Relaxed structures from a DFT study of Fe on B's site at the As core of the 90° Shockley partial in BAs (F-43m)

They can include metastable forms and reference structures, such as a clean host or a free molecule. Learned potentials proposed many of the starting structures, and made any amorphous part.

The defect in the dipole's cell (As288B287Fe, charge -2, net moment 3 μB), relaxed in r2SCAN:
576
Lattice="16.5858 -16.6472 0.0114 18.557 16.6472 -0.0169 0 0 13.5337" pbc="T T T"
As 17.326 -14.207 0.033
B 19.237 -13.494 0.03
As 13.27 -11.457 0.017
As 19.152 -11.422 0.02
B 15.227 -10.746 0.021
B 21.069 -10.7 0.014
As 9.277 -8.68 0.015
As 15.201 -8.661 0.016
As 21.045 -8.645 0.01
B 17.162 -7.967 0.016
As 17.188 -5.889 0.015
As 23.003 -5.908 0.004
B 24.948 -5.256 0.016
B 7.256 -5.167 0.011
B 13.266 -5.178 0.011
B 19.155 -5.197 0.012
As 30.663 -3.254 0.006
As 25 -3.206 0.03
As 7.19 -3.076 0.006
As 13.348 -3.091 0.013
As 19.248 -3.123 0.013
B 3.216 -2.427 0.032
B 15.364 -2.419 0.015
B 21.222 -2.433 0.004
As 32.34 -0.39 0.002
As 15.583 -0.345 0.03
B 17.572 0.346 0.016
As 29.953 2.339 0.007
As 17.795 2.419 0.015
As 23.719 2.385 -0.005
As 6.488 2.489 0.01
As 12.061 2.548 0.025
B 19.783 3.115 0.014
B 25.769 3.079 0.008
B 31.906 3.106 0.011
B 13.998 3.17 0.01
As 14.076 5.219 0.005
As 19.887 5.191 0.01
As 25.818 5.169 0.014
B 27.824 5.843 0.001
B 16.02 5.894 0.007
B 21.867 5.881 0.011
As 16.055 7.952 0.006
As 21.902 7.965 0.007
B 12.196 8.627 -0.005
B 17.995 8.655 0.005
B 23.87 8.664 0.006
As 12.192 10.662 -0.002
As 17.979 10.725 0.006
As 23.856 10.758 0.003
B 14.117 11.351 -0.003
B 19.915 11.431 0.006
As 19.841 13.507 0.011
B 15.952 14.167 0.002
B 26.943 -2.617 0.089
As 2.996 -0.336 0.081
B 1.004 0.353 0.056
B 6.739 0.394 0.084
B 11.603 0.565 0.301
As 27.245 -0.621 0.428
B 9.95 0.562 0.996
As 9.324 2.538 1.528
As 10.307 -3.007 1.593
As 29.483 -0.58 1.616
B 7.361 5.967 1.643
As 14.391 -14.225 1.715
B 16.321 -13.507 1.719
As 16.229 -11.434 1.712
As 22.038 -11.397 1.696
B 12.245 -10.791 1.707
B 18.167 -10.733 1.71
As 12.233 -8.677 1.7
As 18.138 -8.66 1.706
As 23.933 -8.649 1.678
B 8.287 -7.96 1.708
B 14.21 -7.973 1.709
B 20.081 -7.96 1.703
B 25.877 -8.008 1.691
As 25.882 -5.981 1.699
As 14.234 -5.878 1.709
As 20.104 -5.895 1.703
As 8.291 -5.836 1.698
B 27.825 -5.363 1.724
B 16.219 -5.196 1.709
B 22.054 -5.212 1.697
B 10.282 -5.124 1.651
As 4.243 -3.1 1.724
As 16.307 -3.116 1.713
As 22.13 -3.144 1.701
B 29.725 -2.609 1.704
B 24.081 -2.482 1.711
B 6.199 -2.363 1.735
B 12.391 -2.357 1.686
B 18.299 -2.427 1.707
As 18.492 -0.353 1.713
As 24.226 -0.394 1.701
B 20.492 0.339 1.7
B 33.222 0.336 1.705
B 14.697 0.358 1.73
As 26.714 2.318 1.713
As 14.899 2.433 1.704
As 20.738 2.412 1.706
As 3.636 2.455 1.715
B 28.848 2.962 1.694
B 16.861 3.119 1.706
B 22.766 3.086 1.706
B 5.513 3.195 1.693
B 11.176 3.302 1.685
As 28.817 5.108 1.69
As 16.964 5.19 1.7
As 22.848 5.177 1.703
As 11.203 5.304 1.689
B 13.142 5.926 1.693
B 18.924 5.889 1.7
B 24.843 5.866 1.711
As 13.162 7.96 1.692
As 18.965 7.964 1.698
As 24.868 7.973 1.702
B 15.094 8.643 1.698
B 20.922 8.666 1.698
As 15.079 10.695 1.699
As 20.909 10.748 1.699
B 16.997 11.412 1.697
B 22.862 11.462 1.698
As 16.924 13.481 1.697
B 18.831 14.197 1.7
As 18.611 16.288 1.71
As 27.837 -3.353 1.754
As 12.731 -0.287 1.771
B 26.183 0.286 1.836
B 3.962 0.377 1.783
As 6.031 -0.265 1.877
As 9.847 -0.239 3.033
B 9.407 -2.299 3.294
B 8.346 3.275 3.25
As 8.328 5.296 3.313
As 17.318 -14.208 3.414
B 19.232 -13.494 3.413
As 13.273 -11.457 3.399
As 19.146 -11.427 3.403
B 15.228 -10.749 3.402
B 21.067 -10.721 3.394
As 9.277 -8.684 3.395
As 15.201 -8.665 3.399
As 21.038 -8.664 3.392
B 11.248 -7.956 3.387
B 17.161 -7.971 3.398
B 22.97 -7.979 3.376
As 17.186 -5.894 3.398
As 22.979 -5.937 3.386
As 11.259 -5.836 3.371
B 24.919 -5.307 3.383
B 13.256 -5.163 3.401
B 19.149 -5.201 3.395
B 7.309 -5.107 3.4
As 24.949 -3.28 3.39
As 30.65 -3.224 3.416
As 13.315 -3.067 3.411
As 19.237 -3.128 3.397
As 7.298 -2.971 3.397
B 26.865 -2.615 3.412
B 3.195 -2.43 3.408
B 15.347 -2.412 3.409
B 21.203 -2.441 3.395
As 21.388 -0.366 3.41
As 32.282 -0.388 3.377
As 2.958 -0.34 3.429
As 15.554 -0.339 3.446
B 17.559 0.347 3.42
B 23.363 0.297 3.417
B 30.271 0.286 3.37
B 0.972 0.353 3.414
B 11.791 0.391 3.446
As 17.793 2.419 3.399
As 23.715 2.364 3.419
As 29.957 2.364 3.376
As 12.025 2.476 3.373
As 6.465 2.556 3.399
B 25.804 3.02 3.426
B 13.976 3.132 3.392
B 19.781 3.116 3.394
B 31.911 3.107 3.382
As 25.832 5.137 3.409
As 14.064 5.195 3.384
As 19.888 5.194 3.391
B 27.831 5.837 3.388
B 16.012 5.881 3.39
B 21.871 5.886 3.39
B 10.25 5.961 3.374
As 16.05 7.944 3.387
As 10.254 7.983 3.381
As 21.91 7.977 3.388
B 12.201 8.616 3.39
B 17.989 8.651 3.389
B 23.884 8.688 3.388
As 12.198 10.643 3.398
As 17.974 10.723 3.388
As 23.884 10.794 3.386
B 14.11 11.368 3.398
B 19.908 11.429 3.389
As 19.828 13.504 3.39
B 15.944 14.173 3.39
As 26.586 -0.599 3.573
B 6.923 0.561 3.699
B 8.568 0.555 4.406
As 9.185 2.52 4.929
As 10.295 -3.007 5.044
B 7.367 5.951 5.03
As 14.374 -14.226 5.104
B 16.311 -13.514 5.105
As 16.223 -11.439 5.097
As 22.033 -11.391 5.094
B 12.271 -10.757 5.09
B 18.162 -10.739 5.095
As 12.249 -8.66 5.081
As 18.131 -8.667 5.091
As 23.934 -8.657 5.063
B 8.286 -7.967 5.088
B 14.219 -7.964 5.089
B 20.072 -7.973 5.085
B 25.873 -7.996 5.079
As 25.872 -5.969 5.083
As 14.241 -5.877 5.087
As 20.092 -5.91 5.087
As 8.29 -5.844 5.086
B 27.812 -5.326 5.086
B 16.223 -5.196 5.09
B 22.035 -5.237 5.08
B 10.276 -5.127 5.069
As 27.795 -3.294 5.087
As 22.099 -3.181 5.085
As 4.222 -3.116 5.089
As 16.313 -3.12 5.092
B 24.04 -2.575 5.085
B 29.655 -2.517 5.089
B 6.157 -2.367 5.086
B 12.343 -2.351 5.125
B 18.3 -2.428 5.09
As 24.29 -0.548 5.087
As 18.494 -0.353 5.099
As 29.441 -0.427 5.09
B 20.465 0.344 5.091
B 27.52 0.301 5.087
B 33.181 0.335 5.097
B 3.841 0.372 5.13
As 26.967 2.343 5.084
As 14.884 2.432 5.095
As 20.724 2.416 5.088
As 3.63 2.46 5.095
B 16.856 3.113 5.089
B 22.74 3.099 5.085
B 28.937 3.076 5.083
B 5.515 3.213 5.095
B 11.126 3.171 5.061
As 11.175 5.228 5.062
As 16.962 5.187 5.083
As 22.84 5.183 5.082
As 28.868 5.166 5.078
B 13.124 5.882 5.075
B 18.923 5.885 5.083
B 24.837 5.868 5.079
As 13.154 7.925 5.074
As 18.963 7.961 5.08
As 24.866 7.973 5.077
B 15.089 8.626 5.078
B 20.919 8.66 5.079
As 15.08 10.682 5.078
As 20.904 10.742 5.078
B 16.995 11.412 5.08
B 22.853 11.452 5.076
As 16.927 13.487 5.081
B 18.837 14.199 5.085
As 18.608 16.288 5.096
As 5.795 -0.286 5.178
As 12.501 -0.263 5.247
B 14.583 0.364 5.153
As 8.674 -0.268 6.41
As 26.583 -0.598 6.598
B 9.137 -2.329 6.668
B 25.803 3.019 6.741
B 8.343 3.255 6.663
As 8.319 5.282 6.717
As 17.319 -14.209 6.8
B 19.232 -13.498 6.797
As 13.272 -11.455 6.789
As 19.147 -11.428 6.788
B 15.228 -10.747 6.79
B 21.063 -10.708 6.781
As 9.278 -8.683 6.782
As 15.2 -8.662 6.785
As 21.036 -8.657 6.778
B 11.253 -7.967 6.77
B 17.16 -7.969 6.784
B 22.969 -7.976 6.76
As 11.273 -5.858 6.754
As 17.184 -5.892 6.785
As 22.979 -5.935 6.77
B 24.919 -5.305 6.781
B 7.256 -5.167 6.777
B 13.267 -5.178 6.779
B 19.148 -5.202 6.782
As 24.948 -3.279 6.779
As 30.648 -3.226 6.763
As 7.191 -3.076 6.773
As 13.349 -3.091 6.782
As 19.234 -3.128 6.786
B 26.863 -2.613 6.76
B 3.214 -2.426 6.797
B 15.365 -2.419 6.784
B 21.2 -2.442 6.778
As 21.386 -0.366 6.772
As 32.279 -0.389 6.812
As 2.986 -0.337 6.842
As 15.583 -0.345 6.801
B 17.572 0.345 6.79
B 23.361 0.296 6.758
B 30.27 0.286 6.81
B 0.986 0.352 6.815
B 6.74 0.394 6.849
As 17.793 2.418 6.783
As 23.715 2.363 6.751
As 29.957 2.364 6.793
As 6.487 2.488 6.777
As 12.061 2.547 6.793
B 19.779 3.114 6.781
B 31.911 3.109 6.786
B 13.999 3.168 6.779
As 25.832 5.138 6.751
As 14.076 5.216 6.774
As 19.886 5.191 6.776
B 27.831 5.837 6.766
B 10.247 5.942 6.75
B 16.02 5.893 6.773
B 21.866 5.88 6.774
As 10.252 7.971 6.754
As 16.055 7.952 6.771
As 21.901 7.966 6.772
B 12.2 8.61 6.757
B 17.994 8.656 6.771
B 23.868 8.669 6.767
As 12.197 10.639 6.751
As 17.979 10.727 6.771
As 23.856 10.76 6.767
B 14.108 11.365 6.757
B 19.914 11.433 6.772
As 19.839 13.508 6.776
B 15.941 14.172 6.77
B 11.604 0.565 7.069
B 9.95 0.562 7.763
B 26.185 0.285 8.337
As 9.324 2.538 8.295
As 23.933 -8.649 8.445
B 27.825 -5.362 8.446
B 10.282 -5.124 8.418
As 27.836 -3.351 8.42
As 10.307 -3.007 8.36
B 24.843 5.866 8.45
B 7.361 5.967 8.411
As 14.392 -14.225 8.491
B 16.321 -13.507 8.49
As 16.229 -11.434 8.482
As 22.038 -11.397 8.463
B 12.245 -10.79 8.479
B 18.167 -10.733 8.479
As 12.233 -8.677 8.469
As 18.138 -8.66 8.475
B 8.287 -7.96 8.472
B 14.21 -7.973 8.478
B 20.081 -7.96 8.471
B 25.877 -8.008 8.461
As 25.882 -5.98 8.463
As 14.234 -5.878 8.478
As 20.104 -5.895 8.473
As 8.291 -5.836 8.463
B 16.219 -5.196 8.479
B 22.054 -5.212 8.464
As 4.243 -3.1 8.489
As 16.307 -3.116 8.485
As 22.13 -3.144 8.47
B 29.725 -2.608 8.474
B 24.08 -2.482 8.46
B 6.2 -2.363 8.5
B 12.391 -2.357 8.454
B 18.3 -2.427 8.483
As 18.492 -0.353 8.493
As 24.227 -0.394 8.475
As 12.731 -0.287 8.539
B 20.493 0.339 8.488
B 33.222 0.336 8.483
B 3.962 0.377 8.544
B 14.697 0.358 8.5
As 26.714 2.318 8.455
As 14.899 2.433 8.473
As 20.738 2.412 8.47
As 3.636 2.455 8.481
B 28.849 2.963 8.472
B 16.861 3.119 8.474
B 22.766 3.086 8.465
B 5.513 3.195 8.46
B 11.176 3.302 8.453
As 28.817 5.108 8.466
As 16.964 5.19 8.466
As 22.848 5.177 8.461
As 11.203 5.304 8.458
B 13.142 5.926 8.461
B 18.924 5.889 8.466
As 13.162 7.961 8.459
As 18.965 7.964 8.464
As 24.868 7.973 8.451
B 15.094 8.643 8.459
B 20.922 8.666 8.463
As 15.079 10.695 8.456
As 20.909 10.748 8.464
B 16.997 11.412 8.461
B 22.862 11.462 8.463
As 16.924 13.481 8.462
B 18.832 14.198 8.464
As 18.611 16.288 8.475
As 29.486 -0.579 8.564
As 6.031 -0.265 8.64
As 27.246 -0.621 9.747
As 9.846 -0.239 9.8
B 8.346 3.277 10.018
B 22.983 -7.96 10.143
As 11.259 -5.835 10.138
B 24.948 -5.258 10.148
As 25 -3.207 10.141
B 26.942 -2.616 10.084
B 9.406 -2.299 10.061
As 12.024 2.477 10.141
As 25.818 5.168 10.146
As 8.329 5.299 10.081
B 10.25 5.965 10.142
As 10.254 7.989 10.15
B 23.885 8.683 10.149
As 23.884 10.791 10.15
As 17.326 -14.205 10.181
B 19.237 -13.489 10.18
As 13.271 -11.46 10.17
As 19.151 -11.422 10.17
B 15.228 -10.748 10.171
B 21.073 -10.713 10.162
As 9.276 -8.681 10.162
As 15.202 -8.664 10.167
As 21.048 -8.652 10.159
B 11.246 -7.954 10.154
B 17.163 -7.969 10.166
As 17.191 -5.891 10.167
As 23.003 -5.91 10.152
B 13.255 -5.162 10.169
B 19.156 -5.196 10.165
B 7.308 -5.107 10.165
As 30.664 -3.252 10.173
As 13.315 -3.067 10.179
As 19.252 -3.123 10.17
As 7.298 -2.971 10.163
B 3.197 -2.431 10.173
B 15.346 -2.411 10.179
B 21.224 -2.433 10.17
As 21.433 -0.36 10.186
As 32.344 -0.389 10.188
As 2.968 -0.339 10.19
As 15.554 -0.338 10.217
B 17.558 0.348 10.193
B 23.439 0.307 10.214
B 30.374 0.26 10.192
B 0.99 0.354 10.174
B 11.79 0.391 10.214
As 29.953 2.339 10.163
As 17.795 2.421 10.167
As 23.719 2.385 10.176
As 6.466 2.557 10.165
B 13.975 3.134 10.16
B 19.784 3.117 10.161
B 25.769 3.078 10.159
B 31.906 3.105 10.157
As 14.064 5.198 10.153
As 19.89 5.195 10.157
B 27.824 5.842 10.153
B 16.012 5.882 10.156
B 21.873 5.887 10.153
As 16.049 7.945 10.152
As 21.91 7.977 10.152
B 12.197 8.633 10.152
B 17.99 8.65 10.155
As 12.193 10.667 10.151
As 17.975 10.721 10.153
B 14.119 11.354 10.157
B 19.909 11.427 10.154
As 19.83 13.502 10.155
B 15.954 14.168 10.159
B 6.923 0.562 10.466
B 8.568 0.556 11.173
As 9.185 2.52 11.696
As 12.245 -8.661 11.848
As 23.941 -8.645 11.83
B 25.877 -7.978 11.845
As 25.883 -5.942 11.85
B 22.065 -5.206 11.847
B 10.275 -5.126 11.836
As 10.293 -3.007 11.811
B 11.125 3.172 11.828
As 11.174 5.231 11.828
As 22.84 5.188 11.849
As 28.855 5.155 11.845
B 13.121 5.891 11.842
B 18.925 5.885 11.849
B 24.835 5.872 11.846
B 7.37 5.959 11.797
As 13.15 7.939 11.84
As 18.964 7.96 11.847
As 24.865 7.975 11.844
B 15.09 8.623 11.845
B 20.921 8.659 11.846
As 15.083 10.674 11.845
As 20.905 10.74 11.845
B 16.999 11.406 11.847
B 22.855 11.448 11.842
As 16.934 13.477 11.848
As 14.388 -14.229 11.871
B 16.32 -13.509 11.872
As 16.229 -11.434 11.864
As 22.037 -11.385 11.861
B 12.263 -10.76 11.857
B 18.168 -10.732 11.862
As 18.139 -8.659 11.858
B 8.285 -7.965 11.855
B 14.217 -7.965 11.856
B 20.084 -7.959 11.852
As 14.241 -5.877 11.854
As 20.112 -5.892 11.854
As 8.289 -5.843 11.853
B 27.817 -5.296 11.852
B 16.224 -5.196 11.857
As 27.82 -3.258 11.854
As 4.223 -3.118 11.856
As 16.316 -3.119 11.859
As 22.16 -3.143 11.853
B 29.713 -2.56 11.856
B 24.122 -2.483 11.853
B 6.158 -2.367 11.853
B 12.341 -2.351 11.892
B 18.306 -2.425 11.857
As 29.473 -0.507 11.857
As 18.507 -0.352 11.866
As 24.479 -0.447 11.855
As 5.796 -0.285 11.945
Fe 27.036 0.147 11.855
B 20.487 0.345 11.858
B 33.265 0.336 11.865
B 3.843 0.373 11.896
B 14.58 0.365 11.92
As 14.884 2.433 11.861
As 20.73 2.418 11.854
As 3.633 2.462 11.862
As 26.832 2.464 11.851
B 28.895 3.05 11.85
B 16.857 3.116 11.856
B 22.743 3.107 11.852
B 5.518 3.216 11.862
As 16.962 5.189 11.85
B 18.844 14.197 11.852
As 18.652 16.291 11.863
As 12.499 -0.263 12.014
As 8.673 -0.268 13.178
B 9.136 -2.329 13.435
B 8.343 3.257 13.429
B 11.252 -7.965 13.537
B 22.982 -7.958 13.526
As 11.272 -5.857 13.52
As 21.429 -0.36 13.529
B 23.436 0.307 13.496
B 30.372 0.26 13.523
As 8.32 5.284 13.483
B 10.248 5.946 13.515
As 10.252 7.977 13.519
